DFT results

DFT (PBE) predicts that the (110) surface of Ta (Im-3m) (7.0 Å film) has a work function φ of 4.76 eV. Measurements on it find a work function of 4.82 eV (bcc, single crystal, (110) face).

DFT (r2SCAN) gives a freestanding sheet of trigonal S<sub>2</sub>Ti (P-3m1, #164) (3 monolayers) a work function φ of 5.92 eV.

PW91 predicts that a (010)-oriented surface of monoclinic Ag<sub>2</sub>Al<sub>3</sub>Co<sub>2</sub> (Cm, #8) (4.3 Å thick) has a work function φ of 3.88 eV.

DFT (r2SCAN) gives a (010)-oriented surface of orthorhombic AsCoCuGa (Pmn2<sub>1</sub>, #31) (17.3 Å thick) a work function φ of 4.55 eV.

PW91 gives a (11-20)-oriented surface of rhombohedral NiPd (R-3m, #166) (8.1 Å thick) a work function φ of 4.43 eV.

DFT (PBE) gives a (100)-oriented surface of orthorhombic FeSeTe (Pmn2<sub>1</sub>, #31) (7.5 Å thick) (remark: doubtful) a work function φ of 4.82 eV.

DFT (r2SCAN) predicts that the (010) surface of PtPdSi2 (Pmn21) (11.1 Å film) has a work function φ of 4.92 eV.

DFT (PBEsol) predicts that the (100) surface of PtPb4 (P4/nbm) (13.4 Å film) has a work function φ of 3.87 eV.

DFT (PBEsol) predicts that a slab model of the (110) surface of Al<sub>2</sub>NiRu (t ≈ 10 Å, outermost Al atoms replaced with Ti) has a work function φ of 4.81 eV.

DFT (PBE) gives a (100)-oriented surface of monoclinic MoNb<sub>2</sub>W<sub>2</sub> (C2/m, #12) (6.5 Å thick) a work function φ of 2.95 eV.

DFT (PBEsol) predicts that a (100)-oriented surface of FeB-type GeZr (14.0 Å thick) has a work function φ of 2.81 eV.

DFT (PBEsol) predicts that a (10-10)-oriented surface of 1T-PdTe<sub>2</sub> (7.0 Å thick) has a work function φ of 4.82 eV.

DFT (PBE) predicts that a (11-20)-oriented surface of rhombohedral C<sub>4</sub>NbZr<sub>3</sub> (R-3m, #166) (4.9 Å thick) has a work function φ of 3.55 eV.

PBEsol+D3 gives the (111) surface of Cu (Fm-3m) (8.4 Å film) a work function φ of 4.61 eV. In the lab, it shows a work function of 4.9 eV (single crystal, (111) face, photoemission).

DFT (PBEsol) gives a (110)-oriented surface of CuAu-type BiNa (7.2 Å thick) a work function φ of 3.78 eV.

rev-vdW-DF2 gives a sheet of NbWSe4 (Cm) (2 layers) a work function φ of 5.59 eV.

DFT (PBEsol) gives the (10-10) surface of LiTlGe (P63mc) (3.9 Å film) a work function φ of 3.91 eV.

DFT (PBEsol) gives a (010)-oriented surface of orthorhombic O<sub>4</sub>TaTi (Cmmm, #65) (10.1 Å thick) a work function φ of 4.20 eV.

DFT (PBE) gives a (100)-oriented surface of monoclinic CrSi<sub>4</sub>W (C2/m, #12) (11.5 Å thick) (remark: doubtful) a work function φ of 4.44 eV.

DFT (PBEsol) predicts that the (001) surface of CoB (Pnma) (3.9 Å film) has a work function φ of 5.35 eV.

DFT (LDA) gives a (11-20)-oriented surface of rhombohedral Ni<sub>2</sub>SiTeY<sub>2</sub> (R3m, #160) (4.3 Å thick) a work function φ of 3.23 eV.

PBE+D3(BJ) predicts that a freestanding sheet of hexagonal STeW (P6<sub>3</sub>mc, #186) (4 monolayers) (remark: doubtful) has a work function φ of 3.12 eV.

DFT (PBE) gives the (11-20) surface of Zr2CN (R-3m) (4.9 Å film) a work function φ of 3.34 eV.

DFT (PBEsol) gives a (100)-oriented surface of tetragonal AsSiTa (P4/nmm, #129) (7.0 Å thick) a work function φ of 4.58 eV.

DFT (PBE) predicts that a (101)-oriented surface of tetragonal PtRh (P4/mmm, #123) (20.3 Å thick) has a work function φ of 5.41 eV.

DFT (PBEsol) predicts that a (10-10)-oriented surface of rhombohedral C<sub>2</sub>TaTi (R-3m, #166) (4.5 Å thick) has a work function φ of 4.36 eV.

DFT (PBEsol) predicts that a (100)-oriented surface of orthorhombic CCo<sub>2</sub> (Pnnm, #58) (8.6 Å thick) has a work function φ of 4.66 eV.

DFT (PBEsol) predicts that a (010)-oriented surface of orthorhombic GeIr (Pnma, #62) (5.3 Å thick) has a work function φ of 4.91 eV.

RPBE predicts that the (010) surface of PtNiGe2 (Pmn21) (5.6 Å film) has a work function φ of 4.34 eV.

PBE+D3(BJ) predicts that a freestanding sheet of trigonal GaO<sub>3</sub>Sc (P3m1, #156) (2 monolayers) (remark: doubtful) has a work function φ of 4.30 eV.

DFT (PBE) predicts that a (010)-oriented surface of orthorhombic CaSe<sub>4</sub>Zn<sub>3</sub> (Amm2, #38) (5.1 Å thick) has a work function φ of 5.15 eV.

DFT (PBEsol) predicts that a slab model of the (0001) surface of Ge<sub>2</sub>Ta (roughly 9 angstroms thick) has a work function φ of 4.40 eV.